Calculated properties

the (111) generalized stacking fault at the midpoint of the 1/6[11-2] shear in an fcc Al0.917Cu0.083 random solid solution (without solute segregation) was studied in RPBE on r²SCAN geometries (remark: not checked against measurements), where its generalised stacking fault energy equals 151 mJ/m². the reaction WOCl3* → WOCl2* + Cl* on Si-terminated tetragonal WSi2(112) was studied in RPBE//rev-vdW-DF2 (remark: this method puts whole depositions too far uphill; the surface itself rearranges), where its ΔE_rxn (species adsorbed separately) equals -1.02 eV. Within HSE06, the (N_{O}–Zn_{Ga}) defect complex in indium gallium zinc oxide (#10) (Ga and Zn ordered in rows, charge +3, spin 1/2, on the O site with 1 Ga and 3 In at a mean 2.15 Å, about C1 symmetry, nucleus: O with 1 N at 1.34 Å, 1 Zn at 2.10 Å and 1 In at 2.32 Å, 1.34 Å from the atom with the most spin) is found to have an oxygen-17 hyperfine interaction tensor eigenvalue closest to zero of 12.3 MHz, an intermediate-magnitude principal value of the ¹⁷O hyperfine tensor of 14.6 MHz, a largest-magnitude principal value of the ¹⁷O hyperfine tensor of -84.9 MHz and a core spin-polarisation contribution to A_iso(¹⁷O) of 25.4 MHz. Within ωB97X-D3(BJ), gaseous AlH(NEt2)⁺ (singlet, cation of: (diethylamido)hydridoaluminium) is found to have a central atom–ligand distance d(Al–H) of 1.546 angstrom, a r(Al-N) of 1.723 angstrom and a θ(H–Al–N) of 170 degrees. Within optB88-vdW//rev-vdW-DF2, Ta(CH3)3Cl2 adsorbed on the N-terminated (10-11) surface of ε-TaN (remark: the same calculation in rev-vdW-DF2 missed its lab check; some starts fell apart, so it may be short-lived) is found to have an adsorption energy ΔE_ads (exothermic negative) of -3.51 eV and an energy of formation from Ta(s), CH4(g), HCl(g) and H2(g) of -2.91 eV. Within ωB97M-V/SMD//B3LYP-D4 with no outer waters, ligand exchange in water (C4H13N3 + [Ru(H2O)6]³⁺ ⇌ [Ru(C4H13N3)(H2O)3]³⁺ + 3 H2O) (ligand, in any protonation state: diethylenetriamine) (remark: this method missed its lab check; the method's mean absolute error on like measurements is 8.1 log units) is found to have a log10 of the complex formation constant at 25 °C of 43.0 and a standard Gibbs free energy change for the reaction at 25 °C of -245.5 kJ mol⁻¹. The reaction Ru(EtCp)2 → C14H17Ru* + H* (by C-H scission; Ru(EtCp)2 = bis(ethylcyclopentadienyl)ruthenium) at a full inhibitor layer of pyridine (bound by pyridine → C5H4N* + ½ H2; 4.7 per nm²), less one molecule per cell, on bare copper(111) (at a gas pressure of 10 Pa, in a 1.48 nm² simulation cell) was studied in transition-state theory on rev-vdW-DF2//r²SCAN+rVV10 (remark: not checked against measurements; an unconfirmed saddle; assumes that the H is carried off; with estimated vibrations), where its log10 of the net turnover frequency in s⁻¹ at 150 °C, neglecting competing reactions equals -16.0, its log10 of the net turnover frequency in s⁻¹ at 250 °C, neglecting competing reactions equals -13.1 and its log10 of the net turnover frequency in s⁻¹ at 350 °C, neglecting competing reactions equals -11.0. A surface O atom (bonded to 3 Ti; accepting an H bond from N; 0.1 Å below the adsorbate-free surface's top heavy atom) beside reacted NEt3 (turned into C6H16N (with H from the slab, with no bond to the surface)) on O-terminated TiN(111) (1 ML of O on the sites of the next N layer, with H on one third of the O atoms) (adsorbed at an areal density of 1.08/nm²) was studied in r²SCAN ΔSCF on r²SCAN+rVV10 geometries (remark: its lab check passed, but had no case like this; an idealized termination; other products may be lower; the hole is probably overscreened in this small cell), where its O 1s binding energy (referenced to the Fermi level, calibrated to one measured line) equals 530.48 eV. the gas-phase ion-pair formation e⁻ + GeCl2(SMe2) → GeCl2⁻ + Me2S⁺ + e⁻ was studied in PBE0-D3(BJ)//ωB97X-D3(BJ) (remark: not checked against measurements), where its reaction threshold energy from thermochemistry at 0 K equals 7.85 eV. Within RPBE + transition-state theory with r²SCAN vibrations, dizirconium silicide (#140) (Si-rich by 0.2 at.%) (remark: the same calculation in r2SCAN missed its lab check on diffusion in compounds; a lower path may exist) is found to have an Ea of Zr net-transport diffusivity (not tracer) at 300 °C, ⊥ c of 4.30 eV, a common logarithm of the basal-plane net-transport diffusivity (not the tracer value) of zirconium in cm²/s at 100 °C of -59.2, a common logarithm of the basal-plane net-transport diffusivity (not the tracer value) of zirconium in cm²/s at 300 °C of -39.0 and a common logarithm of the basal-plane net-transport diffusivity (not the tracer value) of zirconium in cm²/s at 400 °C of -33.4. Within PBEsol, Sb substituting for Si at the coincidence interface of B20 CoSi(001) with Ti-terminated TiN(111) (one solute atom per 1.15 nm², matched at 6:15 surface cells, rotated by 0°, TiN strained by 1.5% and -2.4%) (remark: not checked against measurements; an idealized interface, with no sites tried inside the TiN; the interface was relaxed in a higher electronic state) is found to have an impurity segregation energy at the most favourable site with respect to a substitutional lattice site in bulk CoSi (negative = exothermic) of -1.41 eV. Within ωB97X-D3(BJ), gaseous GeMe3Cl⁻ (doublet, in loosely held pieces, anion of: chlorotrimethylgermane) (remark: the ion is at best metastable) is found to have a minimum internuclear distance r_min(Ge–C) of 1.959 angstrom and a r(Ge-Cl) of 3.796 angstrom. Within r²SCAN with HSE06 band edges + a hydrogenic model with r²SCAN's band mass, Re on Ge's site in diamond-cubic Ge (Fd-3m) (in the growth that favours it most, with chemical potentials relative to the elements of 0 eV for Re and 0 eV for Ge) (remark: an unsure finite-size correction; not checked against measurements) is found to have an energy of formation for net charge 0 with the electron chemical potential at the VBM of 3.04 eV. Within CCSD(T) with measured sublimation enthalpies and rev-vdW-DF2's formation energy of the solid, the reaction Ti(N(CH3)2)2Cl2(g) + 5/4 Al(CH3)3(g) → TiAl(s) + 1/4 Al(CH3)Cl2(g) + 2 CH3NCH2(g) + 3/2 CH3Cl(g) + 2 CH4(g) is found to have a heat of reaction at 298 K (ΔH) of 3.53 eV. The reaction Si-H* + SiMe3(NMe2) → Si-SiMe3* + HNMe2 (SiMe3(NMe2) = (dimethylamino)trimethylsilane) on α-cristobalite SiO2(101) with 4.9 Si-H per nm² (1.63 nm² cell, gas at 10 Pa) was studied in transition-state theory on HSE06-D3(BJ)//r²SCAN+rVV10 (remark: r2SCAN+rVV10 missed its lab check on sticking probabilities; with estimated vibrations), where its log10 of the rate constant from the adsorbed state in s⁻¹ at 250 °C equals -8.7. The O knock-on in disilicon dinitride oxide (sinoite-type, a > b > c, coordinated by 2 Si, 200-atom cell, T = 0 K, initial velocity ~3° from directly away from one bonded atom, 29° from a bond vector toward a neighbor, 99° to c, aimed to miss the N atom 2.7 Å ahead by 0.5 Å, one run at a recoil energy of 20.6 eV) was studied in r²SCAN molecular dynamics, where its PE at 28.94 fs, referenced to the perfect lattice equals 13.64 eV, its PE at 41.24 fs, referenced to the perfect lattice equals 16.08 eV, its PE at 62.98 fs, referenced to the perfect lattice equals 16.31 eV, its PE at 94.5 fs, referenced to the perfect lattice equals 14.53 eV, its PE at 140.48 fs, referenced to the perfect lattice equals 13.63 eV and its PE at 210.88 fs, referenced to the perfect lattice equals 13.27 eV.